Within HSE06 hybrid DFT, the tungsten interstitial (W_i) in galena (lead monosulfide) (remark: this charge state isn't settled) is found to have a shortest W–S bond length, q = +5 of 2.27 angstrom, a shortest W–S bond length, q = +4 of 2.30 angstrom, a shortest W–S bond length, q = +3 of 2.29 angstrom and a shortest W–S bond length, q = +1 of 2.29 angstrom.